{"formula": "SmCo₂In(100) surface", "sg": "Pmma, No. 51", "case": "terminated by a half-occupied layer of Co over SmCoIn", "xc": "r2SCAN", "remark": "4f moments left out", "μ_loc (topmost Co atoms) [Bohr magnetons]": 2.04}
{"formula": "fcc Fe", "sg": "Fm-3m", "case": "(111) surface, ending in Fe over Fe", "xc": "r2SCAN", "μ_loc (topmost Fe atoms) [Bohr magnetons]": 3.04}
{"formula": "ScVPt₂Sn₂(010) surface", "sg": "Pmn2₁, No. 31", "case": "terminated by ScSn over Pt", "xc": "r2SCAN", "μ_loc (topmost V atoms) [Bohr magnetons]": 1.78}
{"formula": "Cr3Ga", "sg": "Pm-3n", "case": "(100) surface, ending in half a plane of Cr over Cr2Ga", "xc": "r2SCAN", "μ_loc (topmost Cr atoms) [Bohr magnetons]": 3.52}
{"formula": "C₁₆H₂₆Cu₂N₄O₁₂(101̄) surface", "sg": "P1̄, No. 2", "case": "terminated by H (out of CH₃O₂) over H (out of H₂O), CH (out of CH₂O), H, C, H, 2 H, H, O, HO (out of CH₂O), C, HO (out of H₂O), C₃N, CH₂O₂ (out of CH₃O₂) and O", "xc": "r²SCAN+rVV10", "μ_loc (topmost Cu atoms) [Bohr magnetons]": 0.67}
{"formula": "O3-NaCrO₂(101̄1) surface", "case": "terminated by a half-occupied layer of Na over O", "xc": "r²SCAN+U", "μ_loc (topmost Cr atoms) [Bohr magnetons]": 2.34}
{"formula": "MnRuAs(101̄0) surface", "sg": "P6̄2m, No. 189", "case": "terminated by Mn over As", "xc": "r2SCAN", "μ_loc (topmost Mn atoms) [Bohr magnetons]": 4.02}
{"formula": "inverse spinel CuGa2O4", "sg": "Imma", "case": "(101) surface, ending in half a plane of Cu over Ga", "xc": "r2SCAN", "μ_loc (topmost Cu atoms) [Bohr magnetons]": 0.12}
{"formula": "MgMn₃Ru₃As₄(112̄0) surface", "sg": "P6̄m2, No. 187", "case": "terminated by As over MnRu", "xc": "r2SCAN", "μ_loc (topmost Mn atoms) [Bohr magnetons]": 3.60}
{"formula": "α′-FeCo(111) surface", "case": "terminated by a half-occupied layer of Fe over Co", "xc": "r2SCAN", "μ_loc (topmost Fe atoms) [Bohr magnetons]": 3.18, "μ_loc (topmost Co atoms) [Bohr magnetons]": 1.96}
{"formula": "BiRuSbO6", "sg": "P-31c", "case": "(10-10) surface, ending in half a plane of Bi2O4 over RuSb", "xc": "r2SCAN", "μ_loc (topmost Ru atoms) [Bohr magnetons]": 0.38}
{"formula": "Ti2Cu3", "sg": "P4/nmm", "case": "(001) surface, ending in Cu over Ti, Cu, Cu and Ti", "xc": "r2SCAN", "μ_loc (topmost Ti atoms) [Bohr magnetons]": 0.45}